DFT results

* TaIrAl intermetallic (I4mm, tetragonal): r²SCAN e-ph resistivity at room temperature (I ∥ ab) 34.71 micro-ohm cm, c-axis electron-phonon resistivity at room temperature 20.73 micro-ohm cm, λ_e-ph 0.550, mean free path l_e of conduction electrons at room temperature 5.270 nm
* CuSn4 (Ccce), -2% uniaxial strain along [010]: r²SCAN (remark: without LO-TO splitting) highest Γ-point phonon frequency 155 1/cm
* YAlSn intermetallic (P-6m2, hexagonal), with the lattice vectors of LaAlSn: GGA-PBEsol (remark: without LO-TO splitting) highest Γ-point phonon frequency 303 1/cm
* ZnYScAl intermetallic (F-43m, cubic): LDA (remark: without LO-TO splitting) highest Γ-point phonon frequency 272 1/cm